Computed values

compound	symmetry	case	method	remark	result
molybdenum iron boride (Mo2FeB2)	P4/mbm	[100] axis strained uniaxially by +1%	PBE	-	D(E) averaged from about 0.2 eV below to about 0.2 eV above E_F 0.533 states/eV per atom; spin polarisation near the Fermi level -27.46 %; maximum site-projected spin moment 1.686 Bohr magnetons
rock salt tin monophosphide	-	[001] axis strained uniaxially by +3%	PBEsol	-	D(E) averaged from about 0.2 eV below to about 0.2 eV above E_F 0.324 states/eV per atom; average electron speed at the Fermi level 13.63 10⁵ m/s; strain energy 8.297 meV/atom; stress along the uniaxial loading direction (positive for tension) 4.265 GPa
VSn3S8	-	two-dimensional crystal, both in-plane lattice constants changed by +3%	rSCAN	doubtful: the cells may be in different spin or electronic states, so their differences needn't come from the stated change	D(E) averaged from about 0.2 eV below to about 0.2 eV above E_F 0.355 states/eV per atom; spin polarisation near the Fermi level 97.82 %; maximum site-projected spin moment 1.029 Bohr magnetons
InAlNSb	R3m	biaxially strained by +2% in the (0001) plane	PBE	-	D(E) averaged from about 0.2 eV below to about 0.2 eV above E_F 0.215 states/eV per atom
Ag3Cu3Sn2	R3m	on the lattice of Ni3Cu3Sn2	PBE	-	D(E) averaged from about 0.2 eV below to about 0.2 eV above E_F 0.195 states/eV per atom
W3TiSi5	Cm	-	TPSS	-	D(E) averaged from about 0.2 eV below to about 0.2 eV above E_F 0.388 states/eV per atom
WSbI	P-6m2	with the lattice vectors of WBiI	r2SCAN+rVV10	-	D(E) averaged from about 0.2 eV below to about 0.2 eV above E_F 0.922 states/eV per atom
NbWS4	Cm	biaxially strained by -2.4% in the (100) plane	optB88-vdW	-	D(E) averaged from about 0.2 eV below to about 0.2 eV above E_F 0.484 states/eV per atom
ScTaC2	P6_3/mmc	biaxially strained by +1% in the (11-20) plane	PW91	-	D(E) averaged from about 0.2 eV below to about 0.2 eV above E_F 0.160 states/eV per atom
MoNbSe4	P-6m2	under 6 GPa	LAK	-	D(E) averaged from about 0.2 eV below to about 0.2 eV above E_F 0.417 states/eV per atom
β-MoGe2	I4/mmm	-	PBE+SOC	-	D(E) averaged from about 0.2 eV below to about 0.2 eV above E_F 0.226 states/eV per atom; average electron speed at the Fermi level 3.932 10⁵ m/s
V3Fe	Fm-3m	-	PBEsol	-	D(E) averaged from about 0.2 eV below to about 0.2 eV above E_F 0.648 states/eV per atom; average electron speed at the Fermi level 3.934 10⁵ m/s